According to HSE06-D3(BJ)//r²SCAN+rVV10, the reaction Si-H* + HfCp(NMe2)3 → Si-Hf(C5H5)(NMe2)2* + HNMe2 (HfCp(NMe2)3 = (cyclopentadienyl)tris(dimethylamido)hafnium) on β-Si3N4(0001) surface terminated with 6.0 Si-H and 6.0 NH groups per nm² (lateral cell area: 1.50 nm²) (remark: r2SCAN+rVV10 missed its lab check on barriers; a lower path may exist) has an activation barrier (from the adsorbed state) of 1.92 eV and a transition-state energy (relative to the separated reactants) of 1.00 eV.

At the r²SCAN+rVV10 level, the reaction [C4H9O3P]H* + MoCl5 → [C4H9O3P]MoCl4* + HCl at a full inhibitor layer of butylphosphonic acid (bound by BuPO3H2 → PC4H10O3* + ½ H2; 5.2 per nm²), less one molecule per cell, on bare cubic TaN(100), distorted (lateral cell area: 1.54 nm²) (remark: not checked against measurements; a structure isn't fully relaxed; from a constrained structure, not a true saddle; the adsorbed precursor is ionized, so this holds only at about one per cell; the ideal slab's distortion is peculiar to this cell; the reference layer relaxed to a lower form; the true top may be higher) shows an activation barrier (from the adsorbed state) of 2.36 eV.

According to rev-vdW-DF2//r²SCAN+rVV10, the reaction HfCp(NMe2)3 → Hf(C5H5)(NMe2)2* + NMe2* (with further changes of bonds; HfCp(NMe2)3 = (cyclopentadienyl)tris(dimethylamido)hafnium) on amorphous InGaZnO4 with 6.9 OH per nm² (1.16 nm² cell) (remark: r2SCAN+rVV10 missed its lab check on barriers; a lower path may exist; crowded by its periodic images; one patch of a glass that a learned potential made; the slab has a lower form) has an activation barrier (from the adsorbed state) of 1.07 eV and a transition-state energy (relative to the separated reactants) of -1.06 eV.

According to r²SCAN+rVV10, the reaction MoCl5 → MoCl5* (in which the surface's O-H bond parts) on GaN(0001) slab in which three of every four top gallium atoms carry OH and the fourth carries H2O (lateral cell area: 1.05 nm²) (remark: this method missed its lab check on barriers; a lower, reacted state exists; from a constrained structure, not a true saddle; includes a surface proton's move; the polar slab has an unscreened field; the slab has a lower form) has an activation barrier (from the adsorbed state) of 1.46 eV.

According to rev-vdW-DF2//r²SCAN+rVV10, the reaction O-H* + HfCp2Cl2 → O-Hf(C5H5)2Cl* + HCl (HfCp2Cl2 = dichlorobis(cyclopentadienyl)hafnium) on disordered RuO2 layer on Ru(0001), with 3.8 OH per nm² (a model of ruthenium's native oxide) (lateral cell area: 1.57 nm²) (remark: r2SCAN+rVV10 missed its lab check on barriers; a lower path may exist; includes a rearrangement of the surface; its electronic state is in doubt; one patch of a glass that a learned potential made) has an activation barrier (from the adsorbed state) of 0.72 eV.

According to rev-vdW-DF2//r²SCAN+rVV10, the reaction Ru(tmm)(CO)3 → Ru(tmm)(CO)2* + CO* (Ru(tmm)(CO)3 = tricarbonyl(trimethylenemethane)ruthenium) on bare copper(111) (lateral cell area: 0.88 nm²) (remark: r2SCAN+rVV10 missed its lab check on barriers; a lower, reacted state exists; an approximate top, which may be no true saddle) has an activation barrier (from the adsorbed state) of 0.14 eV.

At the HSE06-D3(BJ)//r²SCAN+rVV10 level, the reaction Ge-H* + SiHCl3 → Ge-Cl* + SiH2Cl2 on H-terminated Ge(100)-(2×1), one H per surface dimer atom (lateral cell area: 1.28 nm²) (remark: r2SCAN+rVV10 missed its lab check on barriers) shows an activation barrier (from the adsorbed state) of 1.37 eV and a transition-state energy (relative to the separated reactants) of 0.90 eV.

At the optB88-vdW//r²SCAN+rVV10 level, the reaction O-H* + RuO4 → O-RuO3(OH)* on hydroxylated rutile SnO2 (110) slab with 4.7 terminal OH/nm² and 4.7 bridging OH/nm² (lateral cell area: 1.29 nm²) (remark: r2SCAN+rVV10 missed its lab check on barriers; sensitive to the slab's thickness) shows an activation barrier (from the adsorbed state) of 1.07 eV and a transition-state energy (relative to the separated reactants) of 0.58 eV.

According to HSE06-D3(BJ)//r²SCAN+rVV10, the reaction MoCl5 → MoCl4* + Cl* at a full inhibitor layer of trimethoxy(propyl)silane (bound by Si(nPr)(OMe)3 + H* → SiC5H13O2* + CH4O; 2.5 per nm²) on amorphous HfO2 film surface with an areal OH density of 6.7/nm² (lateral cell area: 1.19 nm²) (remark: not checked against measurements; from a constrained structure, not a true saddle; its electronic state is in doubt; one patch of a glass that a learned potential made) has an activation barrier (from the adsorbed state) of 1.00 eV.

According to rev-vdW-DF2//r²SCAN+rVV10, the reaction O-H* + Ru(acac)2(CO)2 → O-Ru(acac)(CO)2* + Hacac (Ru(acac)2(CO)2 = bis(acetylacetonato)dicarbonylruthenium) on O-covered TiN(111) (1 ML O in the sites the next N layer would occupy), 1/3 of the O carrying H (lateral cell area: 1.62 nm²) (remark: r2SCAN+rVV10 missed its lab check on barriers; from a constrained structure, not a true saddle; its electronic state is in doubt) has an activation barrier (from the adsorbed state) of 0.76 eV and a transition-state energy (relative to the separated reactants) of -0.09 eV.

At the optB88-vdW//r²SCAN+rVV10 level, the reaction O-H* + HfCp(NMe2)3 → O-Hf(NMe2)3* + CpH (HfCp(NMe2)3 = (cyclopentadienyl)tris(dimethylamido)hafnium) on Si(100)-(2×1), with one OH and one H on each dimer, and every OH on the same side of the row (1.18 nm² cell) (remark: r2SCAN+rVV10 missed its lab check on barriers; a higher saddle may lie on the way; a lower path may exist) shows an activation barrier (from the adsorbed state) of 0.93 eV and a transition-state energy (relative to the separated reactants) of -0.21 eV.

According to HSE06-D3(BJ)//r²SCAN+rVV10, the reaction C4H11O2Si* + H2 → C4H12O2Si + H* at a full inhibitor layer of butyltrihydroxysilane (bound by Si(nBu)(OH)3 + H* → SiC4H11O2* + H2O; 2.8 per nm²) on amorphous SiO2 with 4.1 OH per nm² (1.45 nm² cell) (remark: r2SCAN+rVV10 missed its lab check on layers' densities and losses; one patch of a glass that a learned potential made; the slab has a lower form) has an activation barrier (from the adsorbed state) of 2.64 eV, a transition-state energy (relative to the separated reactants) of 2.54 eV, a reaction energy (from the separated reactants to the adsorbed products) of 0.78 eV, a reaction energy (from the separated reactants to the separated products) of 2.19 eV and a desorption energy of the gaseous product of 1.41 eV.

According to HSE06-D3(BJ)//r²SCAN+rVV10, the reaction Mo(NMe2)2(NMe2·H)* + H2 → MoH(NMe2)(NMe2·H)* + HNMe2 on amorphous Ta2O5 with 4.7 OH per nm², carrying the product of O-H* + Mo(NMe2)4 → O-Mo(NMe2)3* + HNMe2 (with further changes of bonds) (1.27 nm² cell) (remark: not checked against measurements; one patch of a glass that a learned potential made; the precursor's own reaction is doubtful; the slab has a lower form) has an activation barrier (from the adsorbed state) of 1.13 eV, a transition-state energy (relative to the separated reactants) of 0.96 eV, a reaction energy (from the separated reactants to the adsorbed products) of -0.16 eV, a reaction energy (from the separated reactants to the separated products) of 0.61 eV and a desorption energy of the gaseous product of 0.77 eV.

According to RPBE//r²SCAN+rVV10, the reaction C6H15O3Si* + H2 → Si(nPr)(OMe)3 + H* at a full inhibitor layer of trimethoxy(propyl)silane (bound by Si(nPr)(OMe)3 → SiC6H15O3* + ½ H2; 1.8 per nm²) on bare platinum(111) (lateral cell area: 1.67 nm²) (remark: r2SCAN+rVV10 missed its lab check on layers' densities and losses; the saddle may be that of another motion) has an activation barrier (from the adsorbed state) of 0.15 eV, a transition-state energy (relative to the separated reactants) of 0.57 eV and a largest barrier from a minimum on the path itself of 0.56 eV.

At the optB88-vdW//r²SCAN+rVV10 level, the reaction C3H9Si* → CH3* + C2H6Si* at a full inhibitor layer of (diethylamino)trimethylsilane (bound by SiMe3(NEt2) → C4H10N* + SiC3H9*; 1.3 per nm²) on bare molybdenum(110) (lateral cell area: 1.54 nm²) (remark: r2SCAN+rVV10 missed its lab check on layers' densities and losses) shows an activation barrier of 0.48 eV.

According to HSE06-D3(BJ)//r²SCAN+rVV10, the reaction Si-H* + Hf(MeCp)2Me(OMe) → Si-Hf(MeCp)2(OMe)* + CH4 (Hf(MeCp)2Me(OMe) = methoxo(methyl)bis(methylcyclopentadienyl)hafnium) on 4H-SiC(0001) surface with each outermost Si atom capped by a single H (lateral cell area: 0.98 nm²) (remark: r2SCAN+rVV10 missed its lab check on barriers; a lower path may exist; on the hexagonally stacked one of this polytype's two terraces) has an activation barrier (from the adsorbed state) of 2.35 eV and a transition-state energy (relative to the separated reactants) of 1.53 eV.

At the r²SCAN+rVV10 level, the reaction Hf(NMe2)4 → C8H23HfN4* + H* (by C-H scission; Hf(NMe2)4 = tetrakis(dimethylamido)hafnium) on Ru(0001) with 1 ML of H in fcc hollow sites (lateral cell area: 1.01 nm²) (remark: this method missed its lab check on barriers; from a constrained structure, not a true saddle) shows an activation barrier (from the adsorbed state) of 1.19 eV and a transition-state energy (relative to the separated reactants) of 0.02 eV.

At the rev-vdW-DF2//r²SCAN+rVV10 level, the reaction Si3H8 → Si2H5* + SiH3* on p(2×2) asymmetric-dimer structure of clean Si0.5Ge0.5(100) (lateral cell area: 1.22 nm²) (remark: r2SCAN+rVV10 missed its lab check on barriers; a lower path may exist; one random arrangement of the alloy) shows an activation barrier (from the adsorbed state) of 0.64 eV and a transition-state energy (relative to the separated reactants) of -0.07 eV.

At the r²SCAN+rVV10 level, the reaction C4H10O3P* + H2O → BuPO3H2 + OH* at a full inhibitor layer of butylphosphonic acid (bound by BuPO3H2 → PC4H10O3* + ½ H2; 5.4 per nm²) on bare cobalt(0001) (lateral cell area: 1.47 nm²) (remark: this method missed its lab check on layers' densities and losses; a lower path may exist; a structure isn't fully relaxed) shows an activation barrier (from the adsorbed state) of 0.93 eV and a transition-state energy (relative to the separated reactants) of 0.66 eV.

At the HSE06-D3(BJ)//r²SCAN+rVV10 level, the reaction RuCpEt(CO)2 → Ru(C5H5)Et(CO)* + CO (RuCpEt(CO)2 = dicarbonyl(cyclopentadienyl)(ethyl)ruthenium) on OH-terminated wz-CoO(0001), 5.7 bridge-bonded OH per nm², a model for cobalt's native oxide (lateral cell area: 1.40 nm²) (remark: r2SCAN+rVV10 missed its lab check on barriers; a higher saddle may lie on the way) shows an activation barrier (from the adsorbed state) of 2.17 eV and a transition-state energy (relative to the separated reactants) of 1.34 eV.

According to optB88-vdW//r²SCAN+rVV10, the reaction Co(C5H5)* + H2 → CoH* + CpH on Cu2O(100) with 5.6 bridging OH per nm² (a model of copper's native oxide), carrying the product of O-H* + CoCp2 → O-Co(C5H5)* + CpH (lateral cell area: 1.43 nm²) (remark: not checked against measurements; a bond of the adsorbed molecule is much longer than in the gas; a spin crossing wasn't calculated; the precursor's own reaction is doubtful) has an activation barrier (from the adsorbed state) of 0.63 eV.

At the HSE06-D3(BJ)//r²SCAN+rVV10 level, the reaction Ru(cymene)* + H2 → Ru(H2)* + cymene on amorphous MoO3 with 4.1 OH per nm² (a model of molybdenum's native oxide), carrying the product of Ru(cymene)(chd) → Ru(cymene)* + chd (lateral cell area: 1.46 nm²) (remark: not checked against measurements; a lower path may exist; from a constrained structure, not a true saddle; includes a rearrangement of the surface; one patch of a glass that a learned potential made; the precursor's own reaction is doubtful) shows an activation barrier (from the adsorbed state) of 1.32 eV.

According to optB88-vdW//r²SCAN+rVV10, the reaction C8H17S* → C8H17* + S* at a full inhibitor layer of 1-octanethiol (bound by OctSH → C8H17S* + ½ H2; 6.1 per nm²) on bare W(110) (1.48 nm² cell) (remark: r2SCAN+rVV10 missed its lab check on layers' densities and losses) has an activation barrier of 0.62 eV.

According to rev-vdW-DF2//r²SCAN+rVV10, the reaction Mo(C6H6)* + H2 → MoH(C6H6)* + H* (with that H on an atom that held the fragment) on amorphous WO3 with 4.1 OH per nm² (a model of tungsten's native oxide), carrying the product of Mo(C6H6)2 → Mo(C6H6)* + C6H6 (lateral cell area: 1.46 nm²) (remark: not checked against measurements; a higher saddle may lie on the way; a lower path may exist; a spin crossing wasn't calculated; its electronic state is in doubt; one patch of a glass that a learned potential made; the precursor's own reaction is doubtful) has an activation barrier (from the adsorbed state) of 0.86 eV and a transition-state energy (relative to the separated reactants) of 0.76 eV.

At the RPBE//r²SCAN+rVV10 level, the reaction BuSH → SH* + C4H9* (BuSH = butanethiol) on clean NiAl (110) facet (lateral cell area: 0.92 nm²) (remark: r2SCAN+rVV10 missed its lab check on barriers) shows an activation barrier (from the adsorbed state) of 1.03 eV and a transition-state energy (relative to the separated reactants) of 1.17 eV.

At the HSE06-D3(BJ)//r²SCAN+rVV10 level, the reaction O-H* + Mo(C6H6)2 → O-Mo(C6H6)(C6H6·H)* on amorphous TiO2 film surface with an areal OH density of 4.1/nm² (lateral cell area: 1.46 nm²) (remark: r2SCAN+rVV10 missed its lab check on barriers; a lower path may exist; an electron probably moves on adsorption; one patch of a glass that a learned potential made; the adsorbed molecule is an ion; the path was followed in a higher electronic state) shows an activation barrier (from the adsorbed state) of 1.46 eV.

According to rev-vdW-DF2//r²SCAN+rVV10, the reaction Ru(C6H6)(chd) → Ru(C6H6)* + chd* (Ru(C6H6)(chd) = (benzene)(1,3-cyclohexadiene)ruthenium) on clean TiSi2(001) with the C54 structure (lateral cell area: 1.57 nm²) (remark: r2SCAN+rVV10 missed its lab check on barriers; from a constrained structure, not a true saddle; the adsorbed molecule has a nearly broken bond; the slab has a lower form) has an activation barrier (from the adsorbed state) of 0.89 eV.

According to r²SCAN+rVV10, the reaction O-H* + Si3H8 → O-SiH(SiH3)2* + H2 on amorphous Al2O3 with 7.2 OH per nm² (1.11 nm² cell) (remark: this method missed its lab check on barriers; a higher saddle may lie on the way; an unconfirmed saddle; includes a surface proton's move; one patch of a glass that a learned potential made; other bonds change too; the slab has a lower form) has an activation barrier (from the adsorbed state) of 1.17 eV.